Calculated properties

We ran PET-MAD-S 1.6+D3(BJ) (machine-learned potential) on ordered Ga0.75Al0.25Sb [Pmm2] (-0.75% strain applied along the [010] axis) and found that its volume is 28.5 Å³/atom.